- WC [P-6m2], La on W's site: r2SCAN meta-GGA Bader charge of La 1.19 e, magnetic moment of La 0 μB, relaxation volume 10.9 Å³, shortest La-C distance 2.38 Å, shortest La-W distance 2.88 Å
- La interstitial in a-Y$_2$O$_3$, q = +3 e, averaged over the simulation cells: r2SCAN meta-GGA (remark: a learned potential made the glass) Bader charge of La (at the start of migration) 2.08 e, net spin moment (at the start of migration) 0.0 μB, distance from La to its nearest atom (at the start of migration) 2.27 Å, strain energy of the glass (at the start of migration) 3.21 eV
- Cu [Fm-3m], lanthanum diffusion via vacancies, replacing copper, with a copper-site vacancy as its partner: r2SCAN meta-GGA Bader charge of La (in the lowest state) 1.30 e, magnetic moment of La (in the lowest state) 0 μB, relaxation volume (in the lowest state) 16.3 Å³, shortest La-Cu distance (in the lowest state) 2.59 Å
- La interstitial in a-Hf$_{41}$Si$_{11}$N$_{48}$, atom relaxed after insertion at the largest voids, unweighted mean over sites: r2SCAN meta-GGA (remark: a learned potential made the glass) Bader charge of La (at the easiest hop's saddle) 1.52 e, Bader volume of La (at the easiest hop's saddle) 20.8 Å³, magnetic moment of La (at the easiest hop's saddle) 0.1 μB, distance from La to its nearest atom (at the easiest hop's saddle) 2.39 Å
- HfC [Fm-3m], lanthanum replacing hafnium: r2SCAN meta-GGA Bader charge of La 1.50 e, magnetic moment of La 0 μB, relaxation volume 13.2 Å³, shortest La-C distance 2.46 Å